Computed values

| Formula | Space group | System | Theory | Remark | Result |
|---|---|---|---|---|---|
| TiSi2 (titanium silicide) | Fddd | randomly distributed substitutional Nb on Ti sites, 2.9 per 100 lattice sites, or 9% of the Ti sites | DFT-PBEsol | - | shortest distance from Nb to the nearest Nb 3.19 Å; shortest distance from Nb to the nearest Ti 3.17 Å; shortest distance from Nb to the nearest Si 2.56 Å; shortest distance from Ti to the nearest Ti 3.17 Å; shortest distance from Ti to the nearest Si 2.52 Å; shortest distance from Si to the nearest Si 2.50 Å |
| α-cristobalite SiO2(101) with 4.9 single silanols per nm² | - | band of the antisymmetric C-H stretch of CH2 bonded to C and Ru (2 modes per cell) at the reacting site after the step O-H* + Ru(EtCp)(dmpd) → O-Ru(dmpd)* + EtCpH (dmpd = 2,4-dimethylpentadienyl), 1.6 nm² cell | r2SCAN+rVV10 | the product may have lower forms | mean length of the stretching bonds 1.087 Å; Cartesian force constant between the bond's two atoms (along the bond) 31.3 eV/Å² |
| monoclinic HfO2 | - | tantalum–nitrogen complex (Ta_Hf–N_i), charge +1, spin 1/2, about C1 symmetry, nucleus: Ta with 7 O at 2.00 to 2.27 Å and 1 N at 2.10 Å, part of the defect, 2.1 Å from the atom with the most spin | PBEsol on HSE06 geometries | transition-metal guests' couplings missed their lab check; this charge is never the stable one; the isotropic part lacks core polarization | axial ¹⁸¹Ta hyperfine coupling b (A∥ = a + 2b) 1.56 MHz |
| adsorbate-free Ru (0001) facet | - | surface Ru atom (bonded to 9 Ru, and to O of the adsorbate; 0.1 Å above the adsorbate-free surface's top heavy atom; one of 2 alike) beside intact adsorbed (3-aminopropyl)triethoxysilane, coverage 0.63 per nm² | r2SCAN ΔSCF on r2SCAN+rVV10 geometries | its lab check passed, but had no case like this | core-level Ru 3d5/2 binding energy (from the Fermi level, calibrated to one measured line) 279.75 eV; core-level Ru 3d5/2 binding-energy shift (relative to the substrate's own line) -0.25 eV; initial-state part of the Ru 3d5/2 shift (relative to the substrate's own line) -0.18 eV; final-state (screening) part of the Ru 3d5/2 shift (relative to the substrate's own line) -0.07 eV |